## Al(dmap)I2 adsorbed on Al-terminated Ni2Al3(10-11), dmap: 1-dimethylamino-2-propoxide
RPBE//rev-vdW-DF2 results
remark: the same calculation in rev-vdW-DF2 missed its lab check; some starts fell apart, so it may be short-lived
adsorption energy (negative values indicate binding): -0.46 eV
E_f vs. Al(s), CH4(g), H2O(g), NH3(g), HI(g) and H2(g): 1.91 eV

## Al(CH3)3 adsorbed on Al/Sc-terminated Al3Sc(111) precovered with 2.5 (MeCp) per nm², 2.03 nm² cell
r2SCAN+rVV10//rev-vdW-DF2 results
remark: the same calculation in rev-vdW-DF2 missed its lab check on clean surfaces; the surface itself rearranges; may include a further rebuilding of the surface
adsorption energy (negative values indicate binding): -0.70 eV

## HCOOH on aminated m-HfO2(001) with 3.8 nm⁻² of bridging NH2 and 3.8 nm⁻² of bridging OH, coverage 0.95 per nm², intact
ωB97M-V//r2SCAN+rVV10 results
remark: not checked against measurements; the surface is metastable, as it has a lower form; at best metastable, as a reacted form is lower in r2SCAN+rVV10
E_ads (negative for stable adsorption): -0.94 eV

## N2H4 adsorbed on Si(110), with one H on each top Si atom, coverage 0.80 per nm², intact
RPBE-D3//r2SCAN+rVV10 results
remark: not checked against measurements
E_ads (negative for stable adsorption): -0.21 eV

## Si2Cl6 adsorbed on Si-terminated CoSi2(111) precovered with 2.7 Me-amd per nm², 1.49 nm² cell, Me-amd: N,N'-dimethylacetamidinate
RPBE//rev-vdW-DF2 results
remark: the same calculation in rev-vdW-DF2 missed its lab check on clean surfaces; the layer has a lower arrangement that the search missed
adsorption energy (negative values indicate binding): 0.73 eV

## Ir(C2H4)2(C5H7O2) on NH-precovered Ir(211) (7.7 NH per nm²), 1.82 nm² cell, acac: acetylacetonate
r2SCAN+rVV10//rev-vdW-DF2 results
remark: the same calculation in rev-vdW-DF2 missed its lab check on clean surfaces
adsorption energy (negative values indicate binding): -1.77 eV

## W(NtBu)2(NMe2)2 adsorbed on Ge(100)-(2×1), with one H on each dimer atom, coverage 0.39 per nm², intact
HSE06-D3//r2SCAN+rVV10 results
remark: not checked against measurements
E_ads (negative for stable adsorption): -0.93 eV

## SiMe3(NMe2) adsorbed on hydroxylated MgO(111), with 13.1 bridging OH per nm², coverage 1.09 per nm², intact
RPBE-D3//r2SCAN+rVV10 results
remark: not checked against measurements
E_ads (negative for stable adsorption): -0.77 eV

## SiH2Cl2 adsorbed on fluorinated α-Al2O3(1-102), with 8.2 terminal F and 8.2 bridging F per nm², coverage 0.82 per nm², intact
ωB97M-V//r2SCAN+rVV10 results
remark: not checked against measurements; the surface is metastable, as it has a lower form
E_ads (negative for stable adsorption): -0.34 eV

## BH3 adsorbed on the Mo(321) surface precovered with 6.3 × 10^14 I atoms/cm², 1.11 nm² cell
RPBE//rev-vdW-DF2 results
remark: the same calculation in rev-vdW-DF2 missed its lab check on clean surfaces
adsorption energy (negative values indicate binding): -1.60 eV
shift in adsorption energy vs. the clean surface (positive if weaker): 0.69 eV

## Rh(CH2CHCH2)3 adsorbed on Rh(111) precovered with 5.1 H per nm², 1.57 nm² cell
RPBE//rev-vdW-DF2 results
remark: the same calculation in rev-vdW-DF2 missed its lab check on clean surfaces
adsorption energy (negative values indicate binding): 0.54 eV

## CH3 adsorbed on Al/Ni-terminated NiAl(110) precovered with 2.4 dmap per nm², 1.64 nm² cell, dmap: 1-dimethylamino-2-propoxide
optB88-vdW//rev-vdW-DF2 results
remark: the same calculation in rev-vdW-DF2 missed its lab check on clean surfaces; the layer rearranges into a lower form than its reference
adsorption energy (negative values indicate binding): -1.46 eV

## SiH2Cl2 adsorbed on Si-terminated PtSi(011) (axes b < a < c) precovered with 17.7 Pt per nm², 1.58 nm² cell
optB88-vdW//rev-vdW-DF2 results
remark: the same calculation in rev-vdW-DF2 missed its lab check on clean surfaces; an adsorbed state may be short-lived; it may split as it lands
adsorption energy (negative values indicate binding): -0.72 eV

## hexafluorobutadiene/clean Pd(111), coverage 0.95 per nm², intact
vdW-DF2 results
remark: the same calculation in r2SCAN+rVV10 missed its lab check
E_ads (negative for stable adsorption): -0.98 eV

## AlEt3 adsorbed on W(110), with half a layer of O in threefold hollows (2×1), coverage 0.88 per nm², intact
rev-vdW-DF2 results
remark: not checked against measurements; counts from the monomer, though the vapour can be largely dimers; at best metastable, as a reacted form is lower in r2SCAN+rVV10
E_ads (negative for stable adsorption): -1.31 eV

## acetylacetone (enol) adsorbed on α-cristobalite SiO2(101) with 4.9 Si-H per nm², coverage 0.61 per nm², intact
ωB97M-V//r2SCAN+rVV10 results
remark: not checked against measurements; at best metastable, as a reacted form is lower in r2SCAN+rVV10
E_ads (negative for stable adsorption): -0.48 eV

## SiMe3Cl adsorbed on GaN(0001), with H on three in four of the top Ga atoms, coverage 0.95 per nm², intact
HSE06-D3//r2SCAN+rVV10 results
remark: not checked against measurements; the slab has an unscreened polarization field; at best metastable, as a reacted form is lower in r2SCAN+rVV10; a bond of the surface opens
E_ads (negative for stable adsorption): -1.18 eV

## SiCl2/SiCl-covered δ-Ni2Si(100) (b < a < c, Ni-terminated, 5.7 SiCl/nm²), 1.05 nm² cell
r2SCAN+rVV10//rev-vdW-DF2 results
remark: the same calculation in rev-vdW-DF2 missed its lab check on clean surfaces; the layer rearranges into a higher form than its reference, and a lower one may exist
adsorption energy (negative values indicate binding): -2.62 eV
shift in adsorption energy vs. the clean surface (positive if weaker): 0.59 eV

## ZrCpCl3 adsorbed on Si-terminated ZrSi2(021) (axes c < a < b)
RPBE//rev-vdW-DF2 results
remark: the same calculation in rev-vdW-DF2 missed its lab check
adsorption energy (negative values indicate binding): 0.10 eV
E_form using solid Zr and CH4, HCl and H2 gases as references: 1.32 eV

## O2(ads) on Ru(0001) at a preadsorbed 1,5-COD coverage of 1.3 nm⁻², 1.59 nm² cell, cod: 1,5-cyclooctadiene
r2SCAN+rVV10//rev-vdW-DF2 results
remark: the same calculation in rev-vdW-DF2 missed its lab check on clean surfaces; an adsorbed state may be short-lived; it may split as it lands
adsorption energy (negative values indicate binding): -2.14 eV

## Hf(NMe2)4 adsorbed on fluorinated rutile GeO2(110), with 5.6 terminal F and 5.6 bridging F per nm², coverage 0.93 per nm², intact
RPBE-D3//r2SCAN+rVV10 results
remark: not checked against measurements; the gap nearly closes, so it's sensitive to the cell and method; a lower structure may have been missed; depends on the slab's thickness
E_ads (negative for stable adsorption): -1.82 eV

## clean In0.5Ga0.5As(110) with adsorbed XeF2, coverage 0.69 per nm², intact
rev-vdW-DF2//r2SCAN+rVV10 results
remark: the same calculation in r2SCAN+rVV10 missed its lab check; the alloy is an ordered stand-in; at best metastable, as a reacted form is lower in r2SCAN+rVV10
E_ads (negative for stable adsorption): -0.55 eV

## BCl3 adsorbed on hydroxylated tetragonal SrTiO3(001), SrO-ended, with 3.3 OH that bridge two Sr and 3.3 lattice OH per nm², coverage 0.83 per nm², intact
RPBE-D3//r2SCAN+rVV10 results
remark: not checked against measurements; the real surface's reconstruction is left out; the surface is metastable, as it has a lower form; at best metastable, as a reacted form is lower in r2SCAN+rVV10; a bond of the surface opens
E_ads (negative for stable adsorption): -2.78 eV

## SiH(NMe2)3 adsorbed on fluorinated anatase TiO2(101), with 5.2 terminal F and 5.2 bridging F per nm², coverage 0.86 per nm², intact
RPBE-D3//r2SCAN+rVV10 results
remark: not checked against measurements; the gap nearly closes, so it's sensitive to the cell and method; at best metastable, as a reacted form is lower in r2SCAN+rVV10
E_ads (negative for stable adsorption): -1.07 eV